Calculated properties

DFT (r2SCAN) gives the neutral Cs vacancy in ZnAuCsSe2 in C2/m (30-atom cell) (remark: doubtful) a net spin moment of the cell of 0.332 μB and a largest spin moment on one atom of 0.035 μB.